DFT results

1. a Si vacancy near the interface of SiO2 on the polar faces of 4H-SiC, 3.8 Å into the 4H-SiC from interface 2, the C face, (000-1), of 4H-SiC against SiO2, at a site bonded to 4 C: HISS (remark: one site in one model; shallow levels aren't counted; the defect moves or rebonds away from this site) favored charge state with the Fermi energy at the 4H-SiC VBM 2 e, stable charge state for E_F at the 4H-SiC conduction band minimum -3 e